First-principles data

## amorphous SiO2 with 4.1 OH per nm², band of the Si-O stretch of OH bonded to Si (2 modes per cell) at the reacting site before the step O-H* + (O)2Hf(NEtMe)2* → (O)3Hf(NEtMe)* + HNEtMe (earlier: Hf(NEtMe)4 binds at O-H and loses NEtMe as HNEtMe, then the grafted group loses NEtMe as HNEtMe to another O-H), 1.5 nm² cell
PBEsol results
remark: not checked against measurements; one small patch, and a learned potential made the glass
IR band intensity per simulation cell (electric field along the surface normal): 62 km/mol

## β-Si3N4(0001) surface terminated with 6.0 NH2 and 6.0 NH per nm², band of the N-H stretch of weakly hydrogen-bonded NH2 bonded to Hf and Si (the higher in wavenumber of 2 such; one mode per cell) at the reacting site after the step N-H* + HfBr4 → N-HfBr3* + HBr, computational cell 1.5 nm² in area
r2SCAN+rVV10 results
remark: not checked against measurements; the product may have lower forms
IR band intensity per simulation cell (electric field along the surface normal): 5.8 km/mol

## Si(111) covered with hydrogen except at the reacting site, band of the antisymmetric B-H stretch of BH2 bonded to Si (one mode per cell) at the reacting site after the step BH3(g) → BH2* + H* (at two neighbouring top atoms (bare Si and bare Si)), computational cell 1.2 nm² in area
r2SCAN+rVV10 results
remark: not checked against measurements; the product may have lower forms
IR band intensity per simulation cell (electric field along the surface normal): 0.0 km/mol